optB88-vdW//r²SCAN+rVV10 gives the reaction Hf(MeCp)2Me2 → C14H19Hf* + H* (by C-H scission; Hf(MeCp)2Me2 = dimethylbis(methylcyclopentadienyl)hafnium) at a full inhibitor layer of butanethiol (bound by BuSH → C4H9S* + ½ H2; 6.1 per nm²), less one molecule per cell, on clean (110) facet of W (cell footprint 1.48 nm²) (remark: not checked against measurements; the reference layer relaxed to a lower form) a transition-state energy (relative to the separated reactants) of 1.60 eV, an activation barrier (from the adsorbed state) of 2.51 eV and a shift of the transition-state energy by the inhibitor (inhibited less uninhibited surface, each at its best site) of 3.26 eV.
optB88-vdW//r²SCAN+rVV10 gives the reaction [C4H9S]* + Hf(MeCp)2Me2 → Me* + [C4H9S]Hf(MeCp)2Me (Hf(MeCp)2Me2 = dimethylbis(methylcyclopentadienyl)hafnium) at a full inhibitor layer of butanethiol (bound by BuSH → C4H9S* + ½ H2; 5.7 per nm²), less one molecule per cell, on clean (0001) facet of Ru (cell footprint 1.57 nm²) (remark: not checked against measurements; from a constrained structure, not a true saddle) a transition-state energy (relative to the separated reactants) of 3.82 eV and an activation barrier (from the adsorbed state) of 4.77 eV.
rev-vdW-DF2//r²SCAN+rVV10 predicts that the reaction [C6H6N]* + HfCpCl3 → Cl* + [C6H6N]Hf(C5H5)Cl2 (HfCpCl3 = trichloro(cyclopentadienyl)hafnium) at a full inhibitor layer of aniline (bound by aniline + OH* → C6H6N* + H2O; 4.2 per nm²) on OH-terminated amorphous HfO2 (6.7 OH nm⁻²) (cell footprint 1.19 nm²) (remark: not checked against measurements; one patch of a glass that a learned potential made) has a transition-state energy (relative to the separated reactants) of 0.88 eV, an activation barrier (from the adsorbed state) of 1.42 eV, a reaction energy (from the separated reactants to the adsorbed products) of -0.66 eV and a reaction energy (from the separated reactants to the separated products) of 0.08 eV.
r²SCAN+rVV10 gives the reaction O-H* + HfCl4 → O-HfCl3* + HCl at a full inhibitor layer of ethanol (bound by EtOH + OH* → C2H5O* + H2O; 3.4 per nm²) on OH-terminated a-MoO3 (4.1 OH/nm²) as a model for molybdenum native oxide (cell footprint 1.46 nm²) (remark: not checked against measurements; from a constrained structure, not a true saddle; one patch of a glass that a learned potential made) a transition-state energy (relative to the separated reactants) of -0.66 eV, an activation barrier (from the adsorbed state) of 1.08 eV and a shift of the transition-state energy by the inhibitor (inhibited less uninhibited surface, each at its best site) of 0.02 eV.
rev-vdW-DF2//r²SCAN+rVV10 gives the reaction [C2H6N]* + Ru(EtCp)(NC4H4) → EtCp* + [C2H6N]Ru(NC4H4) (Ru(EtCp)(NC4H4) = (ethylcyclopentadienyl)(pyrrolyl)ruthenium) at a full inhibitor layer of bis(dimethylamino)dimethylsilane (bound by SiMe2(NMe2)2 → SiC4H12N* + C2H6N*; 1.1 per nm²) on clean (100)-oriented TiN surface (cell footprint 1.78 nm²) (remark: not checked against measurements; from a constrained structure, not a true saddle) a transition-state energy (relative to the separated reactants) of 3.35 eV.
rev-vdW-DF2//r²SCAN+rVV10 gives the reaction Ru(PhEt)(Et-chd) → Ru(PhEt)* + Et-chd* (Ru(PhEt)(Et-chd) = (1-ethyl-1,4-cyclohexadiene)(ethylbenzene)ruthenium) at a full inhibitor layer of pyridine (bound by pyridine → C5H4N* + ½ H2; 4.7 per nm²) on clean (111) facet of Cu (cell footprint 1.48 nm²) (remark: not checked against measurements; a surface atom is drawn up, over an unknown barrier; from a constrained structure, not a true saddle; its electronic state is in doubt) a transition-state energy (relative to the separated reactants) of 3.33 eV, an activation barrier (from the adsorbed state) of 3.93 eV and a shift of the transition-state energy by the inhibitor (inhibited less uninhibited surface, each at its best site) of 3.12 eV.
r²SCAN+rVV10 gives the reaction Mo(PhEt)2 → Mo(PhEt)* + PhEt* (Mo(PhEt)2 = bis(ethylbenzene)molybdenum) on bare Co(0001) (1.47 nm² cell) (remark: this method missed its lab check on barriers; a structure isn't fully relaxed; from a constrained structure, not a true saddle) a transition-state energy (relative to the separated reactants) of -1.81 eV.
rev-vdW-DF2//r²SCAN+rVV10 gives the reaction O-H* + SiHCl3 → O-SiHCl2* + HCl on OH-terminated amorphous SiO2 (4.1 OH nm⁻²) (cell footprint 1.45 nm²) (remark: r2SCAN+rVV10 missed its lab check on barriers; a lower path may exist; one patch of a glass that a learned potential made; the reference surface relaxed to a lower form; the slab has a lower form) a transition-state energy (relative to the separated reactants) of 0.31 eV.
r²SCAN+rVV10 predicts that the reaction MoOCl4 → MoOCl3* + Cl* (opening one of the surface's Si-Si bonds) on Si(100) (2×1) reconstructed surface with every dimer atom capped by one H (cell footprint 1.18 nm²) (remark: this method missed its lab check on barriers; a higher saddle may lie on the way; a spin crossing wasn't calculated; an unconfirmed saddle; its electronic state is in doubt; the path was followed in a higher electronic state) has a transition-state energy (relative to the separated reactants) of 0.21 eV.
r²SCAN+rVV10 gives the reaction [C6H5N]H* + Hf(NMe2)4 → [C6H5N]Hf(NMe2)3* + HNMe2 (Hf(NMe2)4 = tetrakis(dimethylamido)hafnium) at a full inhibitor layer of aniline (bound by aniline → C6H6N* + ½ H2; 3.9 per nm²), less one molecule per cell, on (2×1) oxygen-covered Mo(110) surface (½ ML in threefold sites) (cell footprint 1.82 nm²) (remark: not checked against measurements; from a constrained structure, not a true saddle) a transition-state energy (relative to the separated reactants) of 0.58 eV and an activation barrier (from the adsorbed state) of 1.51 eV.
rev-vdW-DF2//r²SCAN+rVV10 predicts that the reaction MoO2Cl2 → MoOCl2* + O* at a full inhibitor layer of aniline (bound by aniline → C6H6N* + H*; 2.7 per nm²) on unpassivated (010)-oriented NiSi (Pnma axes, with b the smallest lattice constant) (cell footprint 1.13 nm²) (remark: not checked against measurements; the slab has a lower form) has a transition-state energy (relative to the separated reactants) of -1.44 eV, an activation barrier (from the adsorbed state) of 1.06 eV, a shift of the transition-state energy by the inhibitor (inhibited less uninhibited surface, each at its best site) of 0.20 eV and a reaction energy (from the separated reactants to the adsorbed products) of -1.83 eV.
r²SCAN+rVV10 predicts that the reaction O-H* + HfCl4 → O-HfCl3* + HCl on (3 OH + 1 H2O) per 4 top Ga atoms on GaN(0001) (cell footprint 1.05 nm²) (remark: this method missed its lab check on barriers; a lower path may exist; other bonds change too; the polar slab has an unscreened field; the slab has a lower form) has a transition-state energy (relative to the separated reactants) of -1.81 eV and a largest barrier from a minimum on the path itself of 0.47 eV.
rev-vdW-DF2//r²SCAN+rVV10 predicts that the reaction MoCl5 → MoCl4* + Cl* at a full inhibitor layer of (dimethylamino)trimethylsilane (bound by SiMe3(NMe2) → SiC5H14N* + H*; 2.7 per nm²) on bare CoSi2(111), ending in a Si-Co-Si trilayer (1.10 nm² cell) (remark: not checked against measurements; includes a rearrangement of the surface; other bonds change too; the inhibitors move aside, over an unknown barrier; the top may be a constrained point on the way into the layer) has a transition-state energy (relative to the separated reactants) of -0.41 eV and a shift of the transition-state energy by the inhibitor (inhibited less uninhibited surface, each at its best site) of 1.95 eV.
r²SCAN+rVV10 predicts that the reaction N-H* + Ru(EtCp)2 → N-Ru(EtCp)* + EtCpH (Ru(EtCp)2 = bis(ethylcyclopentadienyl)ruthenium) at a full inhibitor layer of octylphosphonic acid (bound by OctPO3H2 + NH2* → PC8H18O3* + NH3; 4.3 per nm²) on amorphous Si3N4 with 4.3 NH2 and 4.3 NH per nm² (1.16 nm² cell) (remark: not checked against measurements; from a constrained structure, not a true saddle; its edge-sharing tetrahedra may be unusually reactive; one patch of a glass that a learned potential made; other bonds change too; the slab has a lower form) has a transition-state energy (relative to the separated reactants) of 7.47 eV, an activation barrier (from the adsorbed state) of 8.09 eV and a shift of the transition-state energy by the inhibitor (inhibited less uninhibited surface, each at its best site) of 5.86 eV.
rev-vdW-DF2//r²SCAN+rVV10 gives the reaction O-H* + MoCl5 → O-MoCl4* + HCl at a full inhibitor layer of butanethiol (bound by BuSH + OH* → C4H9S* + H2O; 5.8 per nm²) on La2O3(0001) (hexagonal, hydroxylated, 10.0 OH/nm²) (cell footprint 1.20 nm²) (remark: not checked against measurements; from a constrained structure, not a true saddle; the slab has a lower form; the surface has many forms, and lower ones may exist) a transition-state energy (relative to the separated reactants) of 4.25 eV, an activation barrier (from the adsorbed state) of 4.71 eV and a shift of the transition-state energy by the inhibitor (inhibited less uninhibited surface, each at its best site) of 7.54 eV.
HSE06-D3(BJ)//r²SCAN+rVV10 gives the reaction O-H* + InCp → O-In* + CpH (InCp = (cyclopentadienyl)indium) at a full inhibitor layer of aniline (bound by aniline + OH* → C6H6N* + H2O; 4.5 per nm²) on amorphous Al2O3 with 7.2 OH per nm² (1.11 nm² cell) (remark: not checked against measurements; one patch of a glass that a learned potential made; the slab has a lower form) a transition-state energy (relative to the separated reactants) of 1.69 eV, an activation barrier (from the adsorbed state) of 2.04 eV, a shift of the transition-state energy by the inhibitor (inhibited less uninhibited surface, each at its best site) of 1.83 eV, a reaction energy (from the separated reactants to the adsorbed products) of 0.02 eV and a reaction energy (from the separated reactants to the separated products) of 0.36 eV.
rev-vdW-DF2//r²SCAN+rVV10 predicts that the reaction O-H* + Hf(NMe2)4 → O-Hf(NMe2)3* + HNMe2 (Hf(NMe2)4 = tetrakis(dimethylamido)hafnium) at a full inhibitor layer of bis(dimethylamino)dimethylsilane (bound by SiMe2(NMe2)2 + H* → SiC4H12N* + C2H7N; 1.9 per nm²), less one molecule per cell, on disordered RuO2 layer on Ru(0001), with 3.8 OH per nm² (a model of ruthenium's native oxide) (1.57 nm² cell) (remark: not checked against measurements; from a constrained structure, not a true saddle; its electronic state is in doubt; one patch of a glass that a learned potential made; the products lie above the transition state) has a transition-state energy (relative to the separated reactants) of -2.77 eV and a shift of the transition-state energy by the inhibitor (inhibited less uninhibited surface, each at its best site) of 0.02 eV.
r²SCAN+rVV10 predicts that the reaction Hf(NMe2)4 → C8H23HfN4* + H* (by C-H scission, on the surface's metal atoms; Hf(NMe2)4 = tetrakis(dimethylamido)hafnium) at a full inhibitor layer of bis(dimethylamino)dimethylsilane (bound by SiMe2(NMe2)2 → SiC4H12N* + C2H6N*; 1.3 per nm²), less one molecule per cell, on bare cubic-phase TaN(100) with a distortion (cell footprint 1.54 nm²) (remark: not checked against measurements; its electronic state is in doubt; the ideal slab's distortion is peculiar to this cell) has a transition-state energy (relative to the separated reactants) of -3.60 eV, a shift of the transition-state energy by the inhibitor (inhibited less uninhibited surface, each at its best site) of -0.17 eV and a reaction energy (from the separated reactants to the adsorbed products) of -4.38 eV.